Calculated properties

- loss of a C atom from CCCCC* to the Ru(10-15) surface, leaving CCCC* + C*: RPBE//rev-vdW-DF2 (remark: not checked against measurements) ΔE_rxn (species adsorbed separately) -0.58 eV
- methylated amorphous SiO2 with 2.8 × 10¹⁴ Si-CH3/cm² and 1.4 × 10¹⁴ OH/cm² (SiOCH model), reaction Ru(dmbd)(CO)3 → Ru(dmbd)(CO)2* + CO (Ru(dmbd)(CO)3 = tricarbonyl(2,3-dimethylbutadiene)ruthenium) at a full inhibitor layer of (dimethylamino)trimethylsilane (bound by SiMe3(NMe2) + H* → SiC3H9* + C2H7N; 0.7 per nm²), in-plane cell area 1.45 nm²: rev-vdW-DF2//r2SCAN+rVV10 (remark: not checked against measurements; a product has no bond to the surface, and might desorb; one patch of a glass that a learned potential made; the slab may have a lower form) reaction energy to the adsorbed products, relative to the separated reactants 1.17 eV, overall reaction energy, separated reactants to separated products 1.32 eV
- MoH(CO)* dissociation into MoH* and CO* on Mo(110): optB88-vdW//rev-vdW-DF2 (remark: this method puts whole depositions too far uphill) ΔE_rxn (species adsorbed separately) 0.50 eV